Calculated properties

Crystal; Case; Theory; Remark; Quadrupole coupling C_Q of ¹⁷O [MHz]; Field-gradient asymmetry η
amorphous InGaZnO4 of low density (5.53 g/cm³); "O atom (bonded to 3 Ga; 2.73 Å from the defect) at an O vacancy holding one H (charge +1; as H on metal; the missing O was bonded to 1 In and 2 Ga; nearest metals Ga at 1.7 Å, In at 2.2 Å, Ga at 2.5 Å, Zn at 3.0 Å and Ga at 3.5 Å)"; r2SCAN meta-GGA; "such values missed their lab check; a learned potential made the glass"; 4.95; 0.14